Calculated properties

## tricopper silicide [Pm-3m, No. 221], (311)-oriented surface, 9.7 Å film
BEEF-vdW results
remark: doubtful: it includes the strain energy of another functional's geometry
E_surf: 1.38 J m-2